DFT results

According to DFT-r2SCAN, an In atom (bonded to 6 O at 2.11 to 2.24 Å) in a-In–Ga–Zn–O with cation ratio In:Ga:Zn = 3:2:1 (pristine structure from quench run 8) (remark: such values missed their lab check, which had only other elements; a learned potential made the glass) has a quadrupole coupling C_Q of ¹¹⁵In of -96 MHz and a field-gradient asymmetry η of 0.45.
At the HSE06 on r2SCAN geometries level, an In atom (bonded to 5 O at 2.09 to 2.20 Å) in amorphous InGaZnO4 (cooled at 3 K/ps) (defect-free, quenched sample 6) (remark: such values missed their lab check, which had only other elements; a learned potential made the glass) shows a quadrupole coupling C_Q of ¹¹⁵In of 311 MHz.
According to DFT-r2SCAN, an In atom (bonded to 5 O at 2.04 to 2.22 Å) in non-crystalline In-Zn oxide of metal composition In:Zn = 2:1 (pristine structure from quench run 7) (remark: such values missed their lab check, which had only other elements; a learned potential made the glass) has a quadrupole coupling C_Q of ¹¹⁵In of 176 MHz and a field-gradient asymmetry η of 0.80.
At the DFT-r2SCAN level, an In atom (bonded to 5 O and 1 H; to 6 O without the defect; 2.06 Å from the defect) at an O vacancy holding two H (charge 0; as two H on metals; the missing O was bonded to 1 In and 2 Ga; nearest metals Ga at 1.9 Å, Ga at 2.0 Å, In at 2.5 Å, In at 3.1 Å and In at 3.3 Å) in non-crystalline In-Ga oxide of metal composition In:Ga = 2:1 (remark: such values missed their lab check, which had only other elements; a learned potential made the glass) shows a quadrupole coupling C_Q of ¹¹⁵In of 102 MHz and a field-gradient asymmetry η of 0.41.
At the DFT-r2SCAN level, an In atom (bonded to 5 O; to 6 O without the defect; 2.27 Å from the defect) at an O vacancy holding one H (charge +1; as H on metal; the missing O was bonded to 3 In and 1 Zn; nearest metals Zn at 1.8 Å, In at 2.2 Å, In at 2.3 Å, In at 2.8 Å and In at 2.9 Å) in amorphous In-Zn oxide (In:Zn = 1:1) (remark: such values missed their lab check, which had only other elements; a learned potential made the glass) shows a quadrupole coupling C_Q of ¹¹⁵In of -158 MHz and a field-gradient asymmetry η of 0.60.
According to LAK on r2SCAN geometries, an In atom (bonded to 5 O; 3.12 Å from the defect) at interstitial H (charge -1; as H on metal; nearest metals Ga at 1.6 Å, In at 2.9 Å, In at 3.1 Å, Zn at 3.2 Å and In at 3.3 Å) in a-In–Ga–Zn–O with cation ratio In:Ga:Zn = 10:1:1 (remark: such values missed their lab check, which had only other elements; a learned potential made the glass; the structure isn't a minimum in HSE06; usually not the lowest form at this charge; the sign means little, as η is near 1) has a quadrupole coupling C_Q of ¹¹⁵In of -83 MHz.
According to DFT-r2SCAN, an In atom (bonded to 4 O and 1 H; to 5 O without the defect; 1.92 Å from the defect) at interstitial H (charge -1; as H on metal; nearest metals Ga at 1.8 Å, In at 1.9 Å, Ga at 2.8 Å, Ga at 3.0 Å and Zn at 3.2 Å) in a-In–Ga–Zn–O with cation ratio In:Ga:Zn = 1:4:1 (remark: such values missed their lab check, which had only other elements; a learned potential made the glass; usually not the lowest form at this charge) has a quadrupole coupling C_Q of ¹¹⁵In of 157 MHz and a field-gradient asymmetry η of 0.43.
According to DFT-r2SCAN, an In atom (bonded to 6 O at 2.03 to 2.48 Å) in non-crystalline In-Zn oxide of metal composition In:Zn = 5:1 (pristine structure from quench run 5) (remark: such values missed their lab check, which had only other elements; a learned potential made the glass) has a quadrupole coupling C_Q of ¹¹⁵In of -332 MHz and a field-gradient asymmetry η of 0.71.
At the HSE06 on r2SCAN geometries level, an In atom (with a share of the trapped electrons; neighbours O at 2.09, 2.17, 2.28 and 2.35 Å; nearest metal In at 2.76 Å; 1.84 Å from the defect) at an O vacancy with one H 2.4 Å away (charge -1; as H on metal; the missing O was bonded to 2 In, 1 Ga and 1 Zn; the metals nearest to the vacant site are In at 1.5 Å, In at 1.8 Å, Zn at 2.6 Å, Ga at 2.9 Å and Zn at 3.7 Å) in amorphous In-Ga-Zn oxide (In:Ga:Zn = 5:1:3) (remark: such values missed their lab check, which had only other elements; a learned potential made the glass; it may ionize in a larger cell; metals trap two of the electrons, and in HSE06 such forms are almost never as stable as charge +1) shows a quadrupole coupling C_Q of ¹¹⁵In of -203 MHz and a field-gradient asymmetry η of 0.52.
At the DFT-r2SCAN level, an In atom (bonded to 6 O; 3.79 Å from the defect) at interstitial H (charge -1; as H on metal; nearest metals Zn at 1.7 Å, In at 1.8 Å, Ga at 2.8 Å, In at 3.3 Å and In at 3.4 Å) in a-In–Ga–Zn–O with cation ratio In:Ga:Zn = 4:1:1 (remark: such values missed their lab check, which had only other elements; a learned potential made the glass; usually not the lowest form at this charge; the sign means little, as η is near 1) shows a quadrupole coupling C_Q of ¹¹⁵In of 146 MHz and a field-gradient asymmetry η of 1.
At the DFT-r2SCAN level, an In atom (bonded to 5 O; 3.99 Å from the defect) at an O vacancy with one H 2.5 Å away (charge -1; as H on metal; the missing O was bonded to 3 In; the metals nearest to the vacant site are In at 1.7 Å, In at 2.0 Å, In at 2.5 Å, In at 3.3 Å and In at 4.0 Å) in amorphous form of In2O3 (remark: such values missed their lab check, which had only other elements; a learned potential made the glass; it may ionize in a larger cell; metals trap two of the electrons, and in HSE06 such forms are almost never as stable as charge +1) shows a quadrupole coupling C_Q of ¹¹⁵In of 117 MHz and a field-gradient asymmetry η of 0.63.
At the LAK on r2SCAN geometries level, an In atom (bonded to 5 O; 3.82 Å from the defect) at an O vacancy (charge +2; the missing O was bonded to 2 In and 2 Zn; nearest metals Zn at 2.1 Å, In at 2.2 Å, In at 2.4 Å, Zn at 3.1 Å and In at 3.8 Å) in a-In–Ga–Zn–O with cation ratio In:Ga:Zn = 3:1:1 (remark: such values missed their lab check, which had only other elements; a learned potential made the glass) shows a quadrupole coupling C_Q of ¹¹⁵In of 252 MHz.
According to DFT-r2SCAN, an In atom (with a share of the trapped electrons; neighbours O at 2.18, 2.24, 2.30 and 2.30 Å; nearest metal Zn at 3.05 Å; 1.75 Å from the defect) at an O vacancy (charge 0; the missing O was bonded to 2 In and 1 Zn; nearest metals In at 1.7 Å, In at 2.2 Å, Zn at 2.4 Å, In at 3.0 Å and In at 3.1 Å) in a-In–Ga–Zn–O with cation ratio In:Ga:Zn = 2:1:3 (remark: such values missed their lab check, which had only other elements; a learned potential made the glass) has a quadrupole coupling C_Q of ¹¹⁵In of -185 MHz and a field-gradient asymmetry η of 0.56.
According to LAK on r2SCAN geometries, an In atom (bonded to 6 O; 2.58 Å from the defect) at an O vacancy (charge +2; the missing O was bonded to 1 In and 2 Ga; nearest metals Ga at 2.3 Å, Ga at 2.4 Å, In at 2.6 Å, Zn at 2.8 Å and Ga at 3.1 Å) in a-In–Ga–Zn–O with cation ratio In:Ga:Zn = 2:3:1 (remark: such values missed their lab check, which had only other elements; a learned potential made the glass; includes a lasting rearrangement of the glass) has a quadrupole coupling C_Q of ¹¹⁵In of -284 MHz.
At the LAK on r2SCAN geometries level, an In atom (neighbours O at 2.08, 2.16, 2.17, 2.23 and 2.27 Å; nearest metal Ga at 2.93 Å; 3.03 Å from the defect) at an O vacancy (charge +2; the missing O was bonded to 1 In, 1 Ga and 1 Zn; nearest metals Ga at 1.9 Å, Zn at 2.1 Å, In at 3.0 Å, In at 3.1 Å and In at 3.4 Å) in amorphous In-Ga-Zn oxide (In:Ga:Zn = 1:2:1) (remark: such values missed their lab check, which had only other elements; a learned potential made the glass; the structure isn't a minimum in HSE06; includes a lasting rearrangement of the glass) shows a quadrupole coupling C_Q of ¹¹⁵In of 298 MHz and a field-gradient asymmetry η of 0.63.
At the HSE06 on r2SCAN geometries level, an In atom (bonded to 5 O at 2.04 to 2.20 Å) in amorphous In-Ga-Zn oxide (In:Ga:Zn = 2:1:2) (defect-free, quenched sample 6) (remark: such values missed their lab check, which had only other elements; a learned potential made the glass) shows a quadrupole coupling C_Q of ¹¹⁵In of 264 MHz.